Simulation summary

Compound & Symmetry & System & Theory & Remark & Result \\
\hline
alpha-quartz germanium(IV) oxide & P3₁21 & Au interstitial (Auᵢ) & r2SCAN meta-GGA & - & QTAIM charge of the Au atom with the defect in the +3 charge state 1.28 e; QTAIM charge of the Au atom with the defect in the +2 charge state 0.96 e; QTAIM charge of the Au atom with the defect in the +1 charge state 0.49 e; QTAIM charge of the Au atom with the defect in the -1 charge state 0.05 e \\
hexagonal tantalum nitride (Ta₅N₆) & P6₃/mcm & H hopping between interstitial positions, at the highest saddle for diffusion along [001], H next to 1 N & r2SCAN meta-GGA & the real crystal is probably full of vacancies, unlike this ideal one; rough, from a coarse k-mesh & V_rel 1.5 Å3 \\
O vacancy with added H near the interface of HfO₂/SiO₂ on Si(001) (model 2) & - & 0.8 Å into the amorphous SiO2 from interface 1, the upper (001) face of Si against SiO2 & HISS & one site in one model; shallow levels aren't counted; the passivant doesn't stay bonded at the defect; its depth differs with its charge & stable charge state at the Si VBM 1 e; stable charge state with the Fermi level at the conduction band minimum of Si -1 e \\
a free-standing (-111) film of 6 cation layers cut from monoclinic (P21/c) ZrO2 & - & bare, doped with 1 Ce for Zr per 44 Å² cell, dopants in the middle layers & r2SCAN+rVV10 & not checked against measurements; the k-mesh can miss a band edge & ionisation energy on the higher-vacuum-level side 6.83 eV; depth of the valence band maximum below the lower of the two surface vacuum levels 6.77 eV; electron affinity of the surface with the higher vacuum level 4.91 eV; lower-vacuum-level-side electron affinity 4.85 eV; calculated energy gap (counting any surface states) 1.92 eV \\
hexagonal titanium & P6₃/mmc & P hopping between interstitial positions, at the highest saddle for diffusion within the (001) plane, P next to 6 Ti, host Ti displaced off the lattice sites & r2SCAN meta-GGA & - & q_Bader(P) -2.09 e; volume of the P atom's Bader basin 22.0 Å3 \\
diamond cubic elemental silicon & - & complex formed by Bi at a substitutional site and Te at a substitutional site (BiSi–TeSi), net spin 0 μB at charge +1 and 1 μB at charge 0 & HSE06 hybrid DFT & it has rearranged away from the named sites; depends on the cell's size; such energies were too low in their lab check & classical (Franck-Condon) emission energy for radiative electron capture at charge +1 0.05 eV; vertical absorption energy for exciting an electron from the defect at charge 0 to the conduction band 0.12 eV; vertical emission energy for radiative hole capture at charge state 0 1.02 eV; vertical optical ionization energy, hole to the valence band, initial charge state +1 1.09 eV \\
zinc-blende gallium monoarsenide & - & complex formed by substitutional Sn on the Ga site and a Ga vacancy (SnGa–VGa), charge -1, spin 1/2, about C1 symmetry, nucleus: Ga with 4 As at 2.45 to 2.48 Å, 2.45 Å from the atom with the most spin & PBEsol on HSE06 geometries & probably depends on the cell's size; sensitive to the k-mesh; the isotropic part lacks core polarization & gallium-69 contact hyperfine constant -14.5 MHz; Ga-69 dipolar hyperfine constant A_dip (A∥ = A_iso + 2A_dip) 2.15 MHz \\
H_O in a-InGeO (In:Ge = 5:1) & - & mean over 7 sites with 4 In around the site & HSE06 hybrid DFT & a learned potential made the glass; not checked against measurements; leaves out levels buried in the valence band; some of its traps are shallow in r2SCAN, and may ionise in a larger cell & filled KS defect level referenced to the conduction-band minimum, charge -1 -0.45 eV \\
diamond-cubic germanium & Fd-3m & complex formed by Bi at a substitutional site and P at a substitutional site (BiGe–PGe), net spin 0 μB at charge +2 and 1 μB at charge +1 & HSE06 hybrid DFT & one charge is never the lowest (negative U); the pair isn't bound at some charges & double donor level (+2/+1) above E_v 0.33 eV; double donor level (+2/+1) below E_c 0.47 eV \\
MoCl₅* + SiCl₃* → MoCl₄* + SiCl₄* on Mo/Si-terminated t-MoSi₂(110) & - & - & r2SCAN+rVV10//rev-vdW-DF2 & this method puts whole depositions too far uphill & ΔE_rxn (species adsorbed separately) -0.10 eV \\
α-cristobalite SiO₂(101) with a surface NH₂ density of 4.9 nm⁻² & - & etch step (*O)3Si(NH2) + HCl(g) → (*O)3SiCl + NH3(g) (HCl replacing NH2), 1.63 nm² cell & r2SCAN+rVV10 & this method missed its lab check on barriers; a higher saddle may lie on the way; a lower path may exist; the saddle covers only a later part of the step; the saddle covers only part of the step; the surface is metastable, as it has a lower form & backward activation energy E_a,b (adsorbed products as reference) 1.00 eV \\
hydroxylated (001) surface of monoclinic HfO₂ with 7.6 bridging OH groups per nm² & - & surface O atom (bonded to H and 2 Hf; donating an H bond to F; 0.2 Å below the adsorbate-free surface's top heavy atom) beside reacted F2 (split into 2 × F (on Hf)), coverage 0.95 per nm² & r2SCAN+rVV10 & other products may be lower & length of the O–H bond 0.99 Å; O-Hf bond length (min) 2.08 Å; longest O–Hf bond length 2.15 Å; d(H···F) of the donated H-bond 1.67 Å \\
6-layer stack of BN in Ab Ca Bc Ca Ab Bc stacking & - & sites lettered from the bottom, anions in capitals & rev-vdW-DF2 & not checked against measurements & lattice const. (fixed to the 1L value) 2.509 Å; electrostatic potential jump from the vacuum below to the vacuum above 141.8 mV; out-of-plane polarization P_2D (positive upward) 1.256 pC/m \\
adsorbate-free Ta(110) & - & F atom (in F4Mo; bonded to Mo, and to Ta of the surface; one of 4 alike) of reacted MoF6 (split into F4Mo (on Ta) and 2 × F (on Ta)), coverage 0.81 per nm² & RPBE ΔSCF on r2SCAN+rVV10 geometries & not checked against measurements; other products may be lower & ΔBE(F 1s) vs. F bonded to Mo in MoF₆(g) (adsorbate-free surface work function Φ added) -3.67 eV \\
tetragonal hafnium(IV) silicate & I4₁/amd & complex formed by substitutional F on the O site and a Si antisite on the Hf site (FO–SiHf), charge +2, spin 1/2, about C1 symmetry, nucleus: O with 1 Si at 1.57 Å and 1 Hf at 2.06 Å, 2.55 Å from the atom with the most spin & PBEsol on HSE06 geometries & - & isotropic part of the ¹⁷O hyperfine tensor -12.6 MHz; anisotropic ¹⁷O hyperfine coupling constant b (A∥ = a + 2b) -22.8 MHz; nuclear quadrupole coupling constant of ¹⁷O -2.31 MHz; ∫(ρ↑ − ρ↓) dV over the atom's Voronoi cell 0.145 electrons \\
cubic triniobium aluminide & Pm-3n & free-standing 0.77 nm diameter [111] nanowire, 24 atoms per repeat, as Al6Nb18 & r2SCAN meta-GGA & - & proportion of bulk bonds up to 3.49 Å long missing from the unrelaxed as-cut structure 37 %; fraction of atoms with CN < CN_bulk in the ideal bulk-truncated structure 88 % \\
gaseous Au(NH3) & - & name: amminegold & binary-encounter-Bethe (BEB) theory on G0W0 levels//ωB97X-D3(BJ) & not checked against measurements & maximum of the total ionization cross section σ_ion(E) for electron collisions 11.8 Å²; electron impact energy at maximum σ_ion 70 eV \\
amorphous indium-zinc oxide (2:1 In:Zn) & - & 10 O atoms (those within 4 Å of the defect) at an O vacancy (charge +2; the missing O was bonded to 3 In; nearest metals In at 2.0 Å, In at 2.0 Å, In at 2.2 Å, In at 3.4 Å and In at 3.4 Å) & r2SCAN meta-GGA & not checked against measurements; a learned potential made the glass; without the cell's charged background, about 0.2 eV higher per unit of positive charge & mean initial-state chemical shift in O 1s binding energy with respect to the same sites in the defect-free host 0.01 eV \\
near-interface O vacancy in the nitrided SiO₂/4H-SiC system on the polar (0001) and (000-1) faces & - & 0.6 Å into the amorphous SiO2 from interface 2, the C face, (000-1), of 4H-SiC against nitrided SiO2, total charge 0, reaction: Si-C + H2 → Si-H + H-C & r2SCAN meta-GGA & one path at one site in one model; may include a change elsewhere in the stack; not checked against measurements & E_TS − E(site⁰) − E(H₂, gas) 2.39 eV; energy of the final state with respect to the neutral site plus free H₂ 0.00 eV \\
anatase TiO2 (I41/amd) with F on 3.12% of the O sites (1.8×10²¹ cm⁻³) & - & periodic array of neutral dopants, at the undoped r2SCAN lattice, no spin-orbit coupling & HSE06 on r2SCAN geometries & this method missed its lab check & optical effective mass for E ∥ c (pure host, rigid bands, equal electron count) 10.8 m₀; m_opt,⊥c (undoped host, RBA, matched electron concentration) 0.698 m₀ \\
amorphous indium-gallium oxide (2:1 In:Ga) & - & Ga atom (neighbours O at 1.82, 1.86 and 1.88 Å; H at 1.61 Å; nearest metal Ga at 3.14 Å; 1.61 Å from the defect) at an O vacancy holding one H (charge +1; as H on metal; the missing O was bonded to 2 In and 1 Ga; nearest metals Ga at 1.9 Å, In at 2.3 Å, In at 2.6 Å, In at 3.2 Å and In at 3.4 Å) & LAK ΔSCF on r2SCAN geometries & not checked against measurements; a learned potential made the glass; without the cell's charged background, about 0.2 eV higher per unit of positive charge & Ga 2p chemical shift in binding energy, referenced to the average of all Ga sites in the defect-free film 0.30 eV \\
EtCp adsorbed on Ni/Si-terminated NiSi(111) precovered with 1.9 (EtCp) per nm² & - & 1.54 nm² cell & RPBE//rev-vdW-DF2 & the same calculation in rev-vdW-DF2 missed its lab check on clean surfaces; the clean surface's cell may differ in width & weakening of adsorption relative to the clean surface (positive if weaker) 0.23 eV \\
CHCHCHCHCH(a) → CHCHCCHCH(a) + H(a) on the Rh(100) facet & - & - & harmonic transition-state theory on r2SCAN+rVV10//rev-vdW-DF2 & the same calculation in rev-vdW-DF2 missed its lab check on barriers & base-10 logarithm of the forward reaction rate constant in s⁻¹ at 200 °C 12.5; base-10 logarithm of the forward reaction rate constant in s⁻¹ at 300 °C 12.6; base-10 logarithm of the forward reaction rate constant in s⁻¹ at 400 °C 12.7; base-10 logarithm of the per-site reverse rate constant in s⁻¹ at 300 °C and unit coverages 7.4 \\
amorphous gallium-zinc oxide (1:1 Ga:Zn) & - & O atom (bonded to 1 Ga and 2 Zn; 3.97 Å from the defect) at interstitial H (charge +1; as a hydroxyl; nearest metals Zn at 2.4 Å, Ga at 2.4 Å, Zn at 2.4 Å, Ga at 2.6 Å and Zn at 3.0 Å) & HSE06 on r2SCAN geometries & such values missed their lab check; a learned potential made the glass & C_Q(¹⁷O) 5.23 MHz \\